Calculated properties

the aqueous cleavage of the Ge-Si bond of Ge(OH)2-Si on an edge of a ten-atom cage cut from silicon and capped with H, as on a (100) face, with Si elsewhere (a cluster model of SiGe) by water (3 further explicit waters, in pure water, direct path with no adduct) was studied in ωB97M-V/C-PCM//B3LYP-D4 (remark: this method missed its lab check), where its Gibbs free energy of association of the separated reactants into the reactant complex at 25 °C equals 2.7 kJ/mol, its relative free energy of the post-cleavage intermediate carrying a new group on its center (25 °C, sum of isolated reactants set to zero) equals 132.8 kJ/mol, its relative free energy of the second transition structure (H transfer) at 25 °C, with the sum of the isolated reactants set to zero equals 132.9 kJ/mol and its G_rel of the product complex (25 °C, reference: infinitely separated reactants) equals 14.6 kJ/mol.
the aqueous cleavage of the Si-O bond of Si(OSiH3)F2-OSiH3 (a cluster model of SiO2) by HF2⁻ (no further explicit waters, etchant at 1 mol/L, associative path) was studied in DLPNO-CCSD(T)/CBS//B3LYP-D4 plus ωB97M-V/SMD solvation (remark: this method missed its lab check; with so few waters the separated reactants lie too high, so the etchant seems too reactive), where its Gibbs free energy of association of the separated reactants into the reactant complex at 25 °C equals 12.9 kJ/mol, its first transition-state free energy referenced to the reactants at infinite separation (silicon–fluorine bond formation, 25 °C) equals 14.0 kJ/mol, its relative Gibbs energy of intermediate 1 (adduct, 25 °C, separated reactants = 0) equals -12.0 kJ/mol, its G_rel of the second TS (H transfer and Si–F bond formation, 25 °C, zero at the isolated reactants) equals 65.3 kJ/mol, its Gibbs free energy of the second intermediate (adduct) relative to the separated reactants at 25 °C equals -3.0 kJ/mol and its ΔG(INT3, adduct) vs. separated reactants at 25 °C equals -8.0 kJ/mol.
Within ωB97M-V/C-PCM//B3LYP-D4, Ge–Si bond cleavage in Ge(SiH3)(OH)2-SiH3 (SiGe cluster model) by HF with acetic acid in aqueous solution (microsolvated by 3 additional H2O, c(preassociated etchant) = 1 mol/L, associative path) (remark: this method missed its lab check) is found to have a Gibbs free energy of association of the separated reactants into the reactant complex at 25 °C of 14.0 kJ/mol.
the aqueous reaction in which H3PO4 breaks the Sn-O bond of the Sn(CH3)2(OH)-OSn(OH)2CH3 cluster (a model for a tin-oxo metal oxide resist) (pathway with the entering group first bound to the metal, at 1 M etchant with 3 more explicit waters) was studied in ωB97M-V/C-PCM//B3LYP-D4 (remark: this method missed its lab check; includes the metal's uptake of water; the metal may hold too few waters; forms with a further bridge, which can be much lower, were left out), where its Gibbs free energy of association of the separated reactants into the reactant complex at 25 °C equals -33.3 kJ/mol, its Gibbs energy of the first transition state relative to the separated reactants (Sn-O forms and Sn-O breaks, 25 °C) equals -23.4 kJ/mol, its relative Gibbs energy ΔG of the intermediate (bond uncleaved, incoming non-water group bound to the metal, 25 °C, separated reactants as zero) equals -44.8 kJ/mol and its G_rel of the product complex (25 °C, reference: infinitely separated reactants) equals -40.4 kJ/mol.
Si–Si bond scission by HF2⁻ in water for the silicon model cluster Si(OH)3–SiH(SiH3)2 (extra explicit waters: 3, etchant: 1 M, mechanism: associative) was studied in ωB97M-V/SMD//B3LYP-D4 (remark: this method missed its lab check), where its Gibbs free energy of association of the separated reactants into the reactant complex at 25 °C equals 7.9 kJ/mol, its first transition-state free energy referenced to the reactants at infinite separation (silicon–fluorine bond formation, 25 °C) equals 46.0 kJ/mol, its relative Gibbs energy of intermediate 1 (adduct, 25 °C, separated reactants = 0) equals 24.0 kJ/mol, its ΔG_TS2 (Si-Si breaking, T = 25 °C, relative to the free reactants) equals 44.0 kJ/mol, its free energy of intermediate 2, with the bond cleaved and a new group on the centre, relative to the isolated reactants at 25 °C equals 5.4 kJ/mol and its Gibbs free energy of TS3 (H transfer) relative to the separated reactants at 25 °C equals 20.8 kJ/mol.
Within PBE0-D3(BJ)/SMD//B3LYP-D4, the aqueous cleavage of the Si-Si bond of SiH(SiH3)2-SiH3 (a cluster model of silicon) by F⁻ (6 further explicit waters, etchant at 1 mol/L, direct path with no adduct) (remark: this method missed its lab check) is found to have a Gibbs free energy of association of the separated reactants into the reactant complex at 25 °C of 31.7 kJ/mol, a relative free energy of the post-cleavage intermediate carrying a new group on its center (25 °C, sum of isolated reactants set to zero) of 113.4 kJ/mol, a Gibbs free energy of TS2 (Si–O bond formation and 2 H transfers) relative to the separated reactants at 25 °C of 123.3 kJ/mol and a G_rel of the product complex (25 °C, reference: infinitely separated reactants) of 7.3 kJ/mol.
the Hf-N bond-breaking reaction in wet etching of an oxidized hafnium nitride surface (modeled as the cluster HfF3-NHHf(OH)3) by aqueous HF (pathway with the entering group first bound to the metal, at 1 M etchant with 3 more explicit waters) was studied in r²SCAN-D4/SMD//B3LYP-D4 (remark: this method missed its lab check; includes the metal's uptake of water; the metal may hold too few waters; forms with a further bridge, which can be much lower, were left out), where its Gibbs free energy of association of the separated reactants into the reactant complex at 25 °C equals -174.4 kJ/mol, its first transition-state free energy referenced to the reactants at infinite separation (hafnium–fluorine bond formation, 25 °C) equals -139.5 kJ/mol, its relative Gibbs energy ΔG of the intermediate (bond uncleaved, incoming non-water group bound to the metal, 25 °C, separated reactants as zero) equals -227.9 kJ/mol, its free energy of the second transition state (Hf–N bond breaking) relative to the isolated reactants at 25 °C equals -163.5 kJ/mol and its G_rel of the product complex (25 °C, reference: infinitely separated reactants) equals -276.2 kJ/mol.
Within PBE0-D3(BJ)/SMD//B3LYP-D4, the aqueous cleavage of the Si-Si bond of Si(OH)3-SiH2F (a cluster model of silicon) by HF2⁻ (3 further explicit waters, etchant at 1 mol/L, associative path) (remark: this method missed its lab check) is found to have a Gibbs free energy of association of the separated reactants into the reactant complex at 25 °C of 6.3 kJ/mol, a first transition-state free energy referenced to the reactants at infinite separation (silicon–fluorine bond formation, 25 °C) of 45.6 kJ/mol, a relative Gibbs energy of intermediate 1 (adduct, 25 °C, separated reactants = 0) of 22.9 kJ/mol, a ΔG_TS2 (Si-Si breaking, T = 25 °C, relative to the free reactants) of 61.9 kJ/mol, a free energy of intermediate 2, with the bond cleaved and a new group on the centre, relative to the isolated reactants at 25 °C of 31.1 kJ/mol and a Gibbs free energy of TS3 (H transfer) relative to the separated reactants at 25 °C of 30.2 kJ/mol.
Within DLPNO-CCSD(T)/CBS//B3LYP-D4 plus ωB97M-V/SMD solvation, cleavage of the boron–nitrogen bond of B(NH2)(OH)-NHB(NH2)2, a cluster model of BN, by water in aqueous solution (associative pathway in pure water, 3 extra explicit H2O) (remark: this method missed its lab check) is found to have a Gibbs free energy of association of the separated reactants into the reactant complex at 25 °C of 21.0 kJ/mol, a relative Gibbs energy of intermediate 1 (adduct, 25 °C, separated reactants = 0) of 83.1 kJ/mol, a ΔG‡ of TS2 (3 H transfers) measured from the separated reactants at 25 °C of 94.1 kJ/mol, a Gibbs free energy of the second intermediate (adduct) relative to the separated reactants at 25 °C of 10.6 kJ/mol, a ΔG(INT3, adduct) vs. separated reactants at 25 °C of 39.6 kJ/mol and a G_rel of the 4th TS (H transfer, 25 °C, zero at separated reactants) of 40.4 kJ/mol.
Within PBE0-D3(BJ)/SMD//B3LYP-D4, the aqueous cleavage of the Ge-H bond of GeH2(GeH3)-H (a cluster model of germanium) by water (helped by H3PO4) (3 further explicit waters, etchant at 1 mol/L, direct path with no adduct) (remark: this method missed its lab check) is found to have a Gibbs free energy of association of the separated reactants into the reactant complex at 25 °C of 28.8 kJ/mol, a free energy change at 25 °C from the separate reactants to the transition state for Ge-O bond making, Ge-H bond breaking and 2 H transfers of 146.7 kJ/mol and a G_rel of the product complex (25 °C, reference: infinitely separated reactants) of 35.2 kJ/mol.
Within ωB97M-V/C-PCM//B3LYP-D4, aqueous HF/HCl etching of the Si-O bond of Si(OH)F2-OH (microsolvated by 3 additional H2O, c(preassociated etchant) = 1 mol/L, associative path) (remark: this method missed its lab check) is found to have a Gibbs free energy of association of the separated reactants into the reactant complex at 25 °C of 20.8 kJ/mol, a G_rel of the Si–F bond-forming, H-transfer transition state TS1 (25 °C, zero at separated reactants) of 46.0 kJ/mol, a relative Gibbs energy of intermediate 1 (adduct, 25 °C, separated reactants = 0) of 26.0 kJ/mol, a relative free energy of the second transition structure (H transfer) at 25 °C, with the sum of the isolated reactants set to zero of 35.8 kJ/mol, a Gibbs free energy of the second intermediate (adduct) relative to the separated reactants at 25 °C of 5.4 kJ/mol and a Gibbs free energy of TS3 (Si-O bond cleavage) relative to the separated reactants at 25 °C of 25.5 kJ/mol.
Within DLPNO-CCSD(T)/CBS//B3LYP-D4 plus ωB97M-V/SMD solvation, H3O⁺-promoted acid hydrolysis of the B–O bond of the B(OH)2–OSi(OH)3 cluster in water (model of borosilicate glass) (extra explicit waters: 2, etchant: 1 M, mechanism: associative) (remark: this method missed its lab check; probably too high, as the hydronium must stay beside the bond) is found to have a Gibbs free energy of association of the separated reactants into the reactant complex at 25 °C of 24.6 kJ/mol, a first transition-state free energy referenced to the reactants at infinite separation (boron–oxygen bond formation, 25 °C) of 59.2 kJ/mol, a relative Gibbs energy of intermediate 1 (adduct, 25 °C, separated reactants = 0) of 52.1 kJ/mol, a Gibbs free energy of the second intermediate (adduct) relative to the separated reactants at 25 °C of 68.0 kJ/mol, a ΔG(TS3, B–O cleavage + H transfer) vs. separated reactants at 25 °C of 73.2 kJ/mol and a G_rel of the product complex (25 °C, reference: infinitely separated reactants) of 32.9 kJ/mol.